Computed values

Task: estimate the Boltzmann transport at a constant relaxation time (r2SCAN's bands fitted to HSE06's, with spin-orbit coupling) result for CrSi2 (chromium disilicide) (space group I4/mmm).
Answer: peak thermoelectric power factor (PF) for holes at 600 K with a constant relaxation time of 10 fs 21.1 μW/(cm K²), maximum p-type power factor along the best axis at 600 K (τ = 10 fs) 31.1 μW/(cm K²), Seebeck coefficient α (no doping, 600 K) -5 uV/K, conductivity effective mass at an electron concentration of 10²⁰ cm⁻³ and 600 K 0.27 m_e, S (n-type, 10²⁰ cm⁻³, 600 K, constant τ) -83 uV/K and conductivity effective mass at a hole concentration of 10²⁰ cm⁻³ and 600 K 0.52 m_e

Q: What does Boltzmann transport at a constant relaxation time (r2SCAN's bands fitted to HSE06's, with spin-orbit coupling) give for ZnInAlGeN4 (space group I-4) (temperature: 600, bands: hse06, doping: 21)?
A: The peak thermoelectric power factor (PF) for holes at 600 K with a constant relaxation time of 10 fs is 57.5 μW/(cm K²), the maximum p-type power factor along the best axis at 600 K (τ = 10 fs) is 59.9 μW/(cm K²) and the p-type power factor anisotropy at 600 K (best-axis peak over worst-axis value at the same doping) is 1.1.

Q: What does Boltzmann transport at a constant relaxation time (r2SCAN's bands fitted to HSE06's, with spin-orbit coupling) give for KInO2 (potassium indium oxide) (space group R-3m) (temperature: 600, bands: hse06, doping: 21)?
A: The peak thermoelectric power factor (PF) for holes at 600 K with a constant relaxation time of 10 fs is 77.3 μW/(cm K²), the maximum p-type power factor along the best axis at 600 K (τ = 10 fs) is 104.5 μW/(cm K²) and the p-type power factor anisotropy at 600 K (best-axis peak over worst-axis value at the same doping) is 4.5.

Q: What does Boltzmann transport at a constant relaxation time (r2SCAN's bands fitted to HSE06's, with spin-orbit coupling) give for RuTe2 (space group Pa-3) (temperature: 600, bands: hse06, doping: 21)?
A: The peak thermoelectric power factor (PF) for holes at 600 K with a constant relaxation time of 10 fs is 59.7 μW/(cm K²), the maximum p-type power factor along the best axis at 600 K (τ = 10 fs) is 59.7 μW/(cm K²) and the p-type power factor anisotropy at 600 K (best-axis peak over worst-axis value at the same doping) is 1.0.

Task: estimate the Boltzmann transport at a constant relaxation time (r2SCAN's bands fitted to HSE06's, with spin-orbit coupling) result for ZnGaAlGeN4 (space group I-4) (temperature: 600, bands: hse06, doping: 21).
Answer: peak thermoelectric power factor (PF) for holes at 600 K with a constant relaxation time of 10 fs 82.2 μW/(cm K²), maximum p-type power factor along the best axis at 600 K (τ = 10 fs) 88.4 μW/(cm K²) and p-type power factor anisotropy at 600 K (best-axis peak over worst-axis value at the same doping) 1.3